When Y2FeCrO6 in P21/c is calculated with r2SCAN+U with the gap of HSE06, with independent particles, the k_film(248 nm) is 0.40 and the film n at 248 nm is 2.45.
When Ba2LaPt in P4/nmm is calculated with r2SCAN+rVV10, with independent particles, the k_film(248 nm) is 1.63 and the film n at 248 nm is 1.14.
We ran r2SCAN, with independent particles on Co2FeAl in Fm-3m and found that its k_film(248 nm) is 1.72 and its film n at 248 nm is 1.69.
We ran r2SCAN with the gap of HSE06, with independent particles on Ba8Sb10O27 in R3 and found that its k_film(248 nm) is 0.76 and its film n at 248 nm is 2.34.
We ran r2SCAN, with independent particles on Ir2Si in Pnma and found that its k_film(248 nm) is 2.19 and its film n at 248 nm is 2.53.
When Rb3Ag3Bi2 in R-3m is calculated with r2SCAN with the gap of HSE06, with independent particles, the k_film(248 nm) is 1.63 and the film n at 248 nm is 1.41.
When Mn2FeAl3 in P4/mmm is calculated with r2SCAN, with independent particles, the k_film(248 nm) is 2.17 and the film n at 248 nm is 2.33.
When Sr2CuIn3 in Cm is calculated with r2SCAN, with independent particles, the k_film(248 nm) is 1.91 and the film n at 248 nm is 1.09.
We ran r2SCAN, with independent particles on La4Pt3Ag in Pmm2 and found that its k_film(248 nm) is 2.12 and its film n at 248 nm is 1.84.
When RbAu4Sb4 in P42/nmc is calculated with r2SCAN, with independent particles, the k_film(248 nm) is 2.01 and the film n at 248 nm is 1.27.
When hcp Pd is calculated with r2SCAN, with independent particles, the k_film(248 nm) is 2.13 and the film n at 248 nm is 1.26.
We ran r2SCAN with the gap of HSE06, with independent particles on HoY3N4 in Pm-3m and found that its k_film(248 nm) is 0.81 and its film n at 248 nm is 2.31.
When La4SbTe7 in P-4m2 is calculated with r2SCAN+rVV10, with independent particles, the k_film(248 nm) is 2.31 and the film n at 248 nm is 2.34.
When InSb2Te in P-3m1 is calculated with r2SCAN+rVV10, with independent particles, the k_film(248 nm) is 2.66 and the film n at 248 nm is 1.62.
When Fe(SCN)2 in C2/m is calculated with r2SCAN with the gap of HSE06, with independent particles, the k_film(248 nm) is 0.36 and the film n at 248 nm is 2.25.
We ran r2SCAN with the gap of HSE06, with independent particles on Cs3Cr2Br9 in P63/mmc and found that its k_film(248 nm) is 0.64 and its film n at 248 nm is 2.23.
When Ta4FeGa in P4/mmm is calculated with r2SCAN, with independent particles, the k_film(248 nm) is 2.46 and the film n at 248 nm is 2.47.
We ran r2SCAN, with independent particles on LaAg2Al3 in P6/mmm and found that its k_film(248 nm) is 2.53 and its film n at 248 nm is 1.33.
When scheelite-type LiGdMo2O8 in I-4 is calculated with r2SCAN+U with the gap of HSE06, with independent particles, the k_film(248 nm) is 0.17 and the film n at 248 nm is 3.02.
When Fe2Pt5 in C2/c is calculated with r2SCAN, with independent particles, the k_film(248 nm) is 2.30 and the film n at 248 nm is 1.43.
We ran r2SCAN, with independent particles on PbTaS2 in P63/mmc and found that its k_film(248 nm) is 1.49 and its film n at 248 nm is 2.66.
When YGeTe4 in Cmc21 is calculated with r2SCAN+rVV10, with independent particles, the k_film(248 nm) is 2.46 and the film n at 248 nm is 2.27.
We ran r2SCAN, with independent particles on MnPd4 in I4/m and found that its k_film(248 nm) is 2.21 and its film n at 248 nm is 1.34.
When Ba2ScIrO6 in Fm-3m is calculated with r2SCAN, with independent particles, the k_film(248 nm) is 0.58 and the film n at 248 nm is 2.56.